First-principles data

| formula | space group | case | functional | remark | result |
|---|---|---|---|---|---|
| LaIrPtGa2 | Cmme | Sn substituting for Ga (5-fold site), 1 in 12 | HSE06 | - | energy of substitution 0.6 eV |
| FeNiAl2 | P4/mmm | substitutional Au impurity at the Ni site (Au_Ni), 1 out of 8 | HISS | - | density of states within about 0.4 eV of the Fermi energy 0.195 states/eV per atom |
| Ru2RhCo3 | P3m1 | (11-20) facet, film 5.2 angstroms in thickness | r2SCAN | - | magnetic moment 1.2 μ_B/atom |
| Co3CuAl2 | P4mm | (110) facet, film 7.9 angstroms in thickness | HISS | - | magnetic moment 0.9 μ_B/atom |
| Ba2HfSe4 | P21/m | - | GW (G0W0@PBE) | - | calculated band gap E_g 3.3 eV |
| PtAsN | P213 | - | PET-OMAD-S (machine-learned potential) | - | V/N 13 A^3/atom |
| La5CSe4 | I4 | substitutional S impurity at the Se site (S_Se), 1 out of 12 | PBEsol | - | energy of substitution -0.4 eV |
| Ti3TaC | C2/m | neutral Ta vacancy (V_Ta), 30-atom host supercell, chemical potentials taken from the elemental phases | optB88-vdW | doubtful: it includes the strain energy of another functional's geometry | formation energy 2.4 eV |